Relaxed structures from a DFT study of interstitial C near the interface of Al2O3 on 4H-SiC(0001)

They can include metastable forms and reference structures, such as a clean host or a free molecule. Learned potentials proposed many of the starting structures, and made any amorphous part.

A periodic cell (Al100C151H8O162Si150), relaxed in HSE06:
571
Lattice="10.6706 11.0892 0 -11.5242 11.0892 0 0.2194 0.2714 24.2736" pbc="T T T"
C -3.36 11.892 0.126
C 4.264 4.442 0.21
C 0.427 8.218 0.203
C 8.506 8.904 0.211
C -5.529 9.638 0.174
C 5.535 9.627 0.248
C 7.709 11.916 0.171
C -1.212 14.166 0.249
C -4.228 14.832 0.231
C 3.842 15.525 0.207
C -0.002 19.274 0.213
C 0.039 0.132 0.278
C -0.801 3.092 0.252
C -3.799 3.768 0.259
C -4.624 6.668 0.254
C -7.695 7.51 0.251
C 3.412 7.516 0.307
C -2.43 8.927 0.252
C -8.528 10.471 0.257
C 2.572 10.483 0.301
C -0.381 11.188 0.3
C -6.37 12.61 0.325
C 4.726 12.614 0.348
C -5.079 17.743 0.299
C 2.198 2.34 0.39
C 1.268 5.229 0.358
C -1.655 5.991 0.441
C 1.771 13.422 0.396
C 0.849 16.313 0.384
C -2.094 17.056 0.435
Si -2.512 2.53 0.828
Si -6.375 6.193 0.769
Si 4.713 6.188 0.812
Si -4.216 8.414 0.796
Si -10.254 9.911 0.847
Si 8.954 10.644 0.779
Si -5.055 11.362 0.805
Si 6.03 11.356 0.839
Si -2.933 13.611 0.808
Si 0.434 1.846 0.902
Si -3.379 5.462 0.933
Si 1.683 7.012 0.864
Si 6.848 8.412 0.868
Si -7.198 9.207 0.886
Si 3.888 9.209 0.948
Si 0.859 9.904 0.892
Si -2.109 10.689 0.86
Si 0.019 12.929 0.911
Si -5.937 14.361 0.862
Si 5.169 14.362 0.873
Si -3.82 16.535 0.933
Si 1.26 18.09 0.886
Si -1.717 18.831 0.89
Si 2.614 4.056 1.013
Si -1.196 7.71 0.984
Si -8.057 12.158 0.984
Si 3.047 12.163 1.011
Si 2.194 15.139 1.024
Si -0.414 4.744 1.059
Si -0.841 15.833 1.069
C -6.38 6.228 2.709
C 4.709 6.223 2.742
C -4.204 8.447 2.716
C -10.206 9.926 2.749
C 9.007 10.667 2.719
C -5.069 11.388 2.725
C -2.939 13.611 2.739
C 0.476 1.821 2.797
C -2.515 2.529 2.751
C -3.379 5.479 2.812
C 1.729 6.967 2.777
C -1.23 7.715 2.843
C 6.853 8.432 2.773
C -7.223 9.2 2.763
C 3.861 9.204 2.815
C 0.897 9.929 2.786
C -2.088 10.675 2.76
C 6.02 11.389 2.753
C -8.069 12.143 2.827
C 0.05 12.897 2.801
C -5.937 14.358 2.765
C 5.161 14.36 2.775
C -3.811 16.556 2.813
C 1.306 18.054 2.78
C -1.678 18.804 2.79
C 2.597 4.028 2.859
C -0.396 4.749 2.893
C 3.03 12.15 2.853
C 2.176 15.115 2.868
C -0.823 15.831 2.897
Si -1.245 1.296 3.382
Si -2.114 4.238 3.444
Si -5.094 4.999 3.397
Si 3.023 5.759 3.427
Si -2.949 7.211 3.411
Si -5.925 7.948 3.351
Si 5.154 7.945 3.395
Si -8.932 8.695 3.392
Si 2.162 8.69 3.422
Si -0.813 9.445 3.421
Si -3.794 10.167 3.377
Si 7.303 10.16 3.376
Si -6.768 10.908 3.401
Si 4.327 10.909 3.435
Si -9.791 11.648 3.404
Si 1.314 11.648 3.434
Si -1.669 12.395 3.405
Si -4.647 13.118 3.371
Si 6.451 13.118 3.382
Si -7.631 13.878 3.433
Si -2.544 15.324 3.445
Si -5.526 16.085 3.404
Si 2.604 16.85 3.424
Si -0.401 17.582 3.439
Si -3.386 18.299 3.407
Si -1.254 20.529 3.383
Si 0.892 3.518 3.469
Si 0.042 6.482 3.462
Si 3.472 13.88 3.453
Si 0.469 14.605 3.476
C 0.899 3.514 5.341
C -2.101 4.245 5.329
C 3.027 5.742 5.318
C 0.043 6.474 5.338
C -2.948 7.212 5.303
C -5.927 7.944 5.261
C 5.156 7.945 5.296
C 2.169 8.685 5.314
C -0.811 9.441 5.309
C -3.797 10.163 5.279
C 7.299 10.164 5.28
C -6.779 10.903 5.289
C 4.314 10.906 5.319
C -9.777 11.641 5.294
C 1.321 11.645 5.322
C -1.665 12.392 5.306
C 9.43 12.386 5.29
C -4.653 13.118 5.28
C 6.443 13.12 5.288
C -7.635 13.867 5.315
C 3.464 13.868 5.335
C -2.528 15.332 5.33
C -5.517 16.083 5.301
C 5.583 16.085 5.294
C 2.606 16.832 5.318
C -0.387 17.566 5.325
C -3.376 18.296 5.303
C 1.75 19.775 5.288
C -1.241 20.524 5.283
C 0.475 14.601 5.351
Si 0.468 1.783 5.918
Si 2.608 4.012 5.936
Si -0.389 4.745 5.945
Si -3.379 5.486 5.926
Si 4.735 6.226 5.931
Si 1.747 6.964 5.947
Si -1.241 7.712 5.929
Si -4.227 8.441 5.912
Si 6.867 8.441 5.91
Si -7.205 9.173 5.898
Si 3.88 9.177 5.929
Si 0.896 9.918 5.937
Si -2.096 10.665 5.921
Si 9.001 10.661 5.903
Si -5.075 11.393 5.907
Si 6.025 11.394 5.916
Si -8.066 12.135 5.905
Si 3.033 12.138 5.937
Si 0.044 12.874 5.947
Si -2.956 13.612 5.933
Si 8.144 13.609 5.925
Si -5.924 14.357 5.92
Si 5.178 14.36 5.928
Si -0.816 15.836 5.947
Si -3.807 16.574 5.929
Si 4.317 17.317 5.923
Si 1.32 18.055 5.936
Si -1.671 18.801 5.919
Si 0.467 21.002 5.903
Si 2.184 15.103 5.951
C 0.478 1.781 7.803
C 2.612 4.005 7.82
C -0.384 4.741 7.827
C -3.366 5.487 7.81
C 4.74 6.221 7.816
C 1.749 6.951 7.827
C -1.236 7.71 7.807
C -4.227 8.435 7.801
C 6.867 8.44 7.799
C -7.204 9.166 7.788
C 3.877 9.176 7.819
C 0.902 9.907 7.821
C -2.095 10.663 7.806
C 9.002 10.659 7.791
C -5.083 11.387 7.796
C 6.018 11.387 7.802
C -8.064 12.133 7.787
C 3.035 12.138 7.82
C 0.051 12.87 7.832
C -2.96 13.612 7.824
C 8.142 13.609 7.817
C -5.922 14.357 7.81
C 5.185 14.359 7.817
C 2.188 15.095 7.84
C -0.812 15.831 7.834
C -3.796 16.578 7.815
C 4.322 17.309 7.812
C 1.32 18.041 7.828
C -1.666 18.8 7.804
C 0.476 20.992 7.788
Si -0.817 3.007 8.421
Si -1.663 5.991 8.442
Si 6.449 6.717 8.444
Si 3.455 7.445 8.444
Si -2.523 8.934 8.436
Si 8.57 8.936 8.427
Si -5.5 9.66 8.439
Si 5.588 9.662 8.44
Si -8.483 10.403 8.394
Si -0.379 11.135 8.438
Si -3.387 11.881 8.436
Si 7.715 11.879 8.432
Si -6.357 12.628 8.414
Si 4.75 12.631 8.429
Si -9.333 13.368 8.424
Si -1.246 14.096 8.439
Si -7.203 15.584 8.442
Si -2.09 17.081 8.447
Si 3.036 18.533 8.431
Si 0.038 19.274 8.442
Si -0.805 22.227 8.394
Si 1.327 5.226 8.456
Si -4.64 6.71 8.454
Si 0.47 8.18 8.454
Si 2.603 10.417 8.451
Si 1.765 13.368 8.461
Si -4.226 14.867 8.462
Si 6.884 14.867 8.463
Si 3.904 15.582 8.452
Si 0.898 16.313 8.473
C -0.823 2.99 10.303
C -1.644 6.004 10.311
C -4.63 6.701 10.34
C 3.444 7.43 10.331
C 0.483 8.163 10.35
C -2.524 8.938 10.313
C 8.566 8.945 10.312
C 5.574 9.65 10.335
C -5.505 9.651 10.345
C -8.472 10.397 10.277
C -0.371 11.118 10.32
C -3.408 11.874 10.332
C 7.704 11.868 10.335
C -6.366 12.631 10.295
C 4.76 12.635 10.302
C -9.321 13.366 10.34
C -1.258 14.079 10.318
C -7.205 15.576 10.337
C -2.074 17.1 10.325
C -5.072 17.807 10.327
C 3.029 18.518 10.317
C -0.793 22.216 10.271
C 1.328 5.204 10.358
C 2.605 10.424 10.353
C 1.779 13.366 10.377
C -4.227 14.885 10.384
C 6.902 14.882 10.386
C 3.916 15.566 10.352
C 0.898 16.291 10.39
C 0.045 19.275 10.358
Si 0.477 1.768 10.841
Si -0.406 4.732 10.924
Si 4.754 6.22 10.934
Si -7.209 9.14 10.904
Si 3.863 9.146 10.913
Si -2.099 10.654 10.906
Si 9.015 10.658 10.883
Si -5.122 11.383 10.946
Si -8.054 12.108 10.894
Si 0.046 12.851 10.902
Si -2.976 13.597 10.895
Si 8.14 13.593 10.899
Si -5.937 14.346 10.948
Si 4.337 17.305 10.937
Si 1.326 18.021 10.949
Si 0.503 21.006 10.867
Si 2.623 4.007 10.954
Si -3.308 5.541 11.039
Si 1.75 6.915 10.97
Si -1.24 7.723 10.956
Si -4.216 8.418 10.992
Si 6.856 8.436 10.971
Si 0.906 9.882 10.955
Si 5.985 11.368 10.952
Si 3.078 12.145 10.963
Si 5.21 14.339 10.956
Si 2.216 15.087 10.972
Si -0.85 15.813 10.955
Si -3.764 16.639 11.007
Si -1.681 18.825 10.963
H 0.524 1.69 12.33
H 4.734 6.205 12.423
H 0.067 12.804 12.375
H 4.296 17.299 12.427
O -0.503 4.667 12.502
O -2.013 10.72 12.538
O 9.169 10.739 12.528
O -1.019 15.732 12.534
O 0.583 21.016 12.539
O 2.753 4.032 12.633
O 1.849 6.865 12.635
O -1.339 7.89 12.609
O -4.171 8.29 12.59
O 6.892 8.355 12.588
O -7.294 9.187 12.556
O 3.737 9.185 12.558
O 0.901 9.687 12.601
O 5.797 11.344 12.583
O -5.348 11.458 12.581
O -8.063 12.028 12.595
O 3.274 12.197 12.644
O -3.092 13.539 12.555
O 8.077 13.523 12.564
O -6.009 14.219 12.608
O 5.231 14.207 12.628
O 2.418 15.071 12.648
O -3.607 16.857 12.626
O 1.396 18.021 12.592
O -1.818 19.041 12.634
O -3.093 5.704 12.667
Al 4.275 10.718 13.423
Al -6.757 10.73 13.451
Al -3.449 18.478 13.463
Al -2.973 7.427 13.558
Al 3.661 13.867 13.615
Al 1.676 19.512 13.648
Al -1.698 4.116 13.654
Al 2.06 8.466 13.667
Al -0.886 9.395 13.694
Al 9.276 12.184 13.704
Al -4.67 13.403 13.702
Al -7.696 13.947 13.688
Al -2.156 15.053 13.678
Al -1.301 20.598 13.656
Al -9.65 11.35 13.818
Al -1.945 12.056 13.773
Al 6.568 13.384 13.813
Al 2.543 5.423 13.955
Al 2.238 16.397 13.972
O -0.695 2.654 14.126
O -1.177 13.621 14.149
O 10.761 11.212 14.271
O -0.587 11.072 14.421
O -8.312 10.198 14.455
O 7.648 11.967 14.508
O -9.323 13.021 14.526
O -3.812 14.829 14.539
O -3.282 3.727 14.62
O -2.366 8.898 14.614
O 8.512 9.14 14.58
O 2.791 10.109 14.559
O -3.572 12.093 14.573
O -6.446 12.945 14.6
O 2.599 18.098 14.643
O 0.04 19.737 14.571
O 2.928 7.071 14.736
O 4.883 12.944 14.703
O 3.921 4.39 14.76
O 0.531 8.745 14.768
Al 1.154 11 14.82
O 1.652 12.722 14.782
O 3.581 15.366 14.764
O 5.306 10.13 14.859
Al 7.11 10.341 14.903
O 0.884 15.558 14.911
O 1.269 4.571 15.018
O -1.297 5.257 15.005
Al 0.329 13.817 15.025
Al 0.746 2.812 15.096
O -5.852 10.35 15.076
O -1.743 16.177 15.089
O -3.45 6.821 15.238
O -3.787 17.908 15.188
Al -3.073 5.147 15.722
Al -3.555 16.167 15.684
Al -4.392 11.163 15.77
Al -0.227 16.532 15.909
Al 0.117 5.499 16.039
Al 3.982 9.532 15.975
Al -7.229 9.633 15.994
Al -2.904 8.391 16.228
Al -3.348 19.366 16.244
Al -6.755 12.516 16.26
Al 4.631 12.433 16.359
Al 4.096 15.439 16.446
Al -7.067 15.497 16.437
O 0.672 17.926 16.398
Al 2.484 18.233 16.409
Al 0.08 19.698 16.368
Al 2.893 7.148 16.502
O -0.142 2.338 16.632
Al 0.446 8.622 16.611
O -8.767 8.934 16.574
O 7.308 9.867 16.633
O 0.709 10.648 16.585
O -0.456 13.42 16.633
O 1.011 6.882 16.659
O -5.276 15.453 16.737
O 2.408 8.865 16.783
O 5.878 15.478 16.798
O -6.575 8.007 16.855
O 4.636 7.994 16.864
O -3.682 10.034 16.901
O 3.714 11.047 16.92
O -7.6 11.137 16.913
O -5.095 12.486 16.861
O -1.688 19.208 16.86
O -0.167 21.526 16.964
O -1.337 8.481 17.148
O -7.47 13.88 17.135
O 6.168 12.477 17.22
O 3.768 13.811 17.159
O 2.877 16.586 17.229
O -2.074 5.168 17.272
O 3.292 5.537 17.292
O -2.735 15.984 17.324
Al -0.063 11.972 17.564
O -0.071 15.807 17.592
Al 0.004 0.861 17.723
O 0.396 4.666 17.685
O -3.774 7.478 17.714
Al -9.192 10.523 17.677
Al -4.61 14.038 17.702
Al -1.419 14.581 17.711
Al -0.988 3.537 17.788
Al 2.116 10.417 17.772
O -4.124 18.518 17.785
Al 6.455 14.151 17.882
Al 7.072 11.041 18.055
O -2.93 13.628 18.062
Al -5.445 7.79 18.217
Al 5.756 7.956 18.249
O 8.851 11.544 18.182
O -9.665 12.211 18.218
O 1.568 12.12 18.327
O -2.56 2.978 18.433
Al 1.924 5.168 18.442
Al -2.404 6.524 18.362
Al 1.501 16.213 18.379
Al -3.043 17.274 18.426
O 0.42 19.492 18.435
O 0.666 9.078 18.612
O -1.311 11.187 18.562
Al -8.262 13.195 18.569
Al 2.927 13.2 18.586
Al -1.258 19.387 18.553
Al -3.964 10.311 18.684
O 5.816 9.708 18.806
O -5.537 9.499 18.865
Al -1.134 9.118 18.973
O -0.353 2.36 19.165
O 2.408 3.554 19.223
O -8.422 9.946 19.153
O 2.913 9.9 19.235
O -0.829 13.677 19.213
O 1.963 14.605 19.167
O -1.238 7.287 19.433
O -6.924 12.255 19.445
Al -2.312 12.5 19.389
O -5.375 14.54 19.355
O -1.708 17.926 19.353
O -5.69 6.5 19.543
O -4.11 11.899 19.535
O 4.177 12.298 19.522
O 5.649 14.658 19.454
O 5.378 6.541 19.559
O -2.864 9.34 19.61
Al -6.835 10.434 19.621
Al 8.595 12.686 19.57
O 1.734 6.432 19.693
Al 4.478 10.509 19.668
O 6.828 12.115 19.718
O 1.427 17.393 19.717
Al 1.543 19.401 19.736
C -1.809 20.845 19.673
O -2.931 5.571 19.767
Al 1.854 8.455 19.832
O -3.533 16.556 19.922
O -0.934 21.789 19.905
Al -4.581 5.187 20.005
Al -5.192 16.187 20.032
Al 1.049 2.802 20.118
Al 0.623 13.901 20.124
O 8.707 9.571 20.386
O -7.548 8.181 20.523
Al -5.623 13.118 20.455
Al 5.494 13.193 20.511
O 3.37 8.113 20.7
Al -1.634 6.333 20.935
O -0.86 9.7 20.977
O 1.132 12.432 21.035
O -9.92 12.482 21.036
Al -2.109 17.347 21.028
Al -6.618 6.896 21.101
Al 4.451 6.915 21.133
O 0.642 4.168 21.158
O -1.867 12.241 21.199
O 0.29 15.205 21.23
O 9.152 12.376 21.331
Al 1.512 5.803 21.425
Al -2.558 9.218 21.408
O 4.547 10.311 21.442
O -6.578 10.359 21.4
Al 1.14 16.816 21.425
O 1.04 20.096 21.363
O 1.399 9.203 21.503
Al -0.325 11.344 21.509
O 3.448 5.465 21.625
Al 10.718 11.394 21.608
O -7.083 13.637 21.623
O -0.029 6.886 21.73
O -2.788 7.44 21.727
O 3.984 13.65 21.65
O 3.045 16.563 21.655
O -0.433 17.891 21.689
O -4.619 5.23 21.827
O -4.307 13.434 21.781
O -5.349 7.921 21.906
O 5.784 7.891 21.896
O 6.734 13.533 21.889
O -5.139 16.235 21.869
O -1.837 4.738 22.039
Al -8.019 9.337 21.995
O -3.813 10.392 21.958
O -2.257 15.755 22.04
O -3.104 18.497 22
Al 3.057 9.35 22.067
O 7.273 10.415 22.2
Al -8.565 12.542 22.175
Al 2.57 12.53 22.159
O -1.232 20.822 22.273
Al 8.63 9.22 22.373
Al -3.239 12.054 22.376
Al 7.768 12.124 22.449
Al 0.022 8.568 22.506
Al -5.327 9.65 22.476
Al -3.877 15.041 22.54
Al -0.118 19.483 22.53
Al -3.43 4.027 22.578
Al -4.175 6.844 22.61
Al 5.75 9.613 22.555
Al -7.552 15.155 22.646
Al -0.257 4.17 22.739
Al 3.526 15.143 22.664
Al -4.634 17.876 22.662
Al -0.66 15.266 22.764
O -8.335 10.927 23.028
O -7.631 8.023 23.101
O -1.728 9.2 23.133
O 2.8 10.97 23.075
O 0.551 0.841 23.207
O 2.644 2.841 23.219
O 1.214 5.24 23.217
O 3.558 8.069 23.167
O -0.005 11.5 23.163
O 2.174 13.901 23.216
O 0.804 16.342 23.242
H -6.171 12.883 23.505
H 4.927 12.876 23.529
H -1.384 6.292 23.627
H -1.849 17.317 23.622
